Au2La6C in No. 14; DFT (r2SCAN); minimum lanthanum–carbon bond distance d_min: 2.59 angstrom; minimum lanthanum–gold bond distance d_min: 3.06 angstrom
CuNi8 in No. 139; DFT (r2SCAN); minimum Ni–Ni interatomic distance: 2.43 angstrom; minimum nickel–copper bond distance d_min: 2.48 angstrom
Ir6MnCr in No. 187; DFT (r2SCAN); minimum chromium–iridium bond distance d_min: 2.66 angstrom; minimum manganese–iridium bond distance d_min: 2.66 angstrom
Ga8Fe4La in No. 139; DFT (r2SCAN); minimum Fe–Fe interatomic distance: 2.54 angstrom; minimum iron–gallium bond distance d_min: 2.56 angstrom; minimum lanthanum–gallium bond distance d_min: 3.06 angstrom
SnLa6P2Te3 in No. 12; r2SCAN+rVV10; minimum lanthanum–phosphorus bond distance d_min: 2.98 angstrom; minimum lanthanum–tin bond distance d_min: 3.14 angstrom; minimum lanthanum–tellurium bond distance d_min: 3.22 angstrom
K3Cr2Cl7 in I4/mmm; r2SCAN+U+rVV10; minimum chromium–chlorine bond distance d_min: 2.46 angstrom; minimum potassium–chlorine bond distance d_min: 3.06 angstrom
NpMnCd2O6 in No. 148; r2SCAN+U; minimum neptunium–oxygen bond distance d_min: 2.09 angstrom; minimum manganese–oxygen bond distance d_min: 2.14 angstrom; minimum cadmium–oxygen bond distance d_min: 2.19 angstrom
CrMn2Ru5 in Cm; DFT (r2SCAN); minimum chromium–ruthenium bond distance d_min: 2.59 angstrom; minimum Ru–Ru interatomic distance: 2.62 angstrom; minimum manganese–ruthenium bond distance d_min: 2.64 angstrom
BaZnTiF7 in P21/c; r2SCAN+U; minimum titanium–fluorine bond distance d_min: 1.88 angstrom; minimum zinc–fluorine bond distance d_min: 1.92 angstrom; minimum barium–fluorine bond distance d_min: 2.63 angstrom
RhFeTi6 in No. 139; DFT (r2SCAN); minimum titanium–iron bond distance d_min: 2.63 angstrom; minimum titanium–rhodium bond distance d_min: 2.63 angstrom; minimum Ti–Ti interatomic distance: 2.81 angstrom
PbMg4Si in No. 123; DFT (r2SCAN); minimum magnesium–silicon bond distance d_min: 2.80 angstrom; minimum magnesium–lead bond distance d_min: 2.90 angstrom
FeTi5Sb2 in No. 140; DFT (r2SCAN); minimum Fe–Fe interatomic distance: 2.55 angstrom; minimum Ti–Ti interatomic distance: 2.55 angstrom; minimum titanium–iron bond distance d_min: 2.62 angstrom; minimum titanium–antimony bond distance d_min: 2.73 angstrom